DFT results

Formula; Space group; Theory; Largest atomic magnetic moment [μ_B]; net magnetization [T]; Magnitude of the spin polarization at the Fermi level [%]; Magnetic energy difference ΔE = E_other − E_FM (lowest-energy other order) [meV per magnetic atom]
Mn3Al2Bi; P4/nmm; r²SCAN; 3.69; 0.00; 0.00; -46